According to r2SCAN molecular dynamics, the recoil ejection of Mo from the surface of Mo(110)-(2×1)-O, 0.5 ML O in threefold hollow sites (kick along the outward normal to the Mo atom, which has 10 Mo-Mo and 2 Mo-O bonds to the surface and lies 1.12 Å below the highest atom, 1.12 nm² cell at 0 K, one trajectory after a recoil of 11.75 eV) has a rise of the Mo (at 104.78 fs) of 3.51 Å, a rise of the Mo (at 131.78 fs) of 4.01 Å, a rise of the Mo (at 164.77 fs) of 4.51 Å and a rise of the Mo (at 203.77 fs) of 5.01 Å.